Sr8Pt2PdAu (P-1, No. 2) | HSE06 | computed band gap: 0.00 eV
RbMg4P2As (P4/mmm, No. 123), +3.6% uniaxial strain along [100] | LDA | computed band gap: 0.96 eV